Within r2SCAN+rVV10, a-S-Ge-Te (25 at.% Ge and 25 at.% Te, balance S) (remark: a learned potential made the glass) is found to have a material density of 3.631 g/cm^3, a Young's modulus of 16.7 GPa, a mean coordination number of 2.52, a mean bond length of 2.349 angstrom and an energy of formation ΔEf of -0.175 eV atom⁻¹. Within DFT-r2SCAN, amorphous silicon zirconium oxynitride (Zr/(Si+Zr) = 0.1, N/(N+O) = 0.9) (remark: a learned potential made the glass) is found to have an ε(0) of 10.1.